PET-MAD-S 1.6 (machine-learned potential) run on tetragonal BaNiPF [P4/nmm, tetragonal], -0.8% equibiaxial strain in (001) finished: E_strained − E_unstrained = 0.794 meV atom⁻¹, avg. in-plane stress (+ = tension) = -0.856 GPa
r²SCAN run on orthorhombic SrCuO₂, -1% equibiaxial strain in (010) finished: E_strained − E_unstrained = 1.498 meV atom⁻¹, avg. in-plane stress (+ = tension) = -1.646 GPa